{"formula": "polar orthorhombic (Pca21) Hf0.5Zr0.5O2 with Y on 6.25% of the cation sites and compensating vacancies on 1.56% of the O sites", "case": "(111) film, -1% biaxial strain, one Hf15Zr15Y2O63 SQS", "xc": "r2SCAN+rVV10", "mean Bader charge of Y [e]": 2.23, "mean Bader charge of Hf [e]": 2.73, "mean Bader charge of Zr [e]": 2.69, "mean Bader charge of O [e]": -1.36}